Computed values

According to SCAN, tetragonal magnesium hafnate (space group #99) has a mean atomic volume of 13.4 Å³/atom. According to PBEsol, monoclinic HfSnPt2S8 (space group #12) has a directional harmonic mean hole mass ⟨1/mh*⟩⁻¹ of 0.890 m_e. According to AM05, PtNiGeSi (space group P21/m) has an average DOS within approximately ±0.2 eV of the Fermi level of 0.353 states/eV per atom. At the optB88-vdW level, orthorhombic Al4P3As (space group #38) shows a me* of 0.32 m_e. At the GFN1-xTB (tight binding) level, Nb4SSe7 (space group P3m1) (-2% biaxial strain in the (0001) plane) shows a mean atomic volume of 16.7 Å³/atom. According to PBEsol, D022 vanadium trialuminide (space group #139) ((001) in-plane biaxial strain of +3.6%) (remark: without LO-TO splitting) has a highest optical phonon frequency at Γ of 338 cm⁻¹. At the PBEsol level, cubic Hf3TiO8 (space group #215) (remark: without LO-TO splitting) shows a highest optical phonon frequency at Γ of 734 cm⁻¹. At the r2SCAN level, B1 lithium hydride (-1.5% axial strain in the [110] direction) shows a strain energy Es of 0.567 meV/atom and a σ (uniaxial, tension positive) of -1.531 GPa.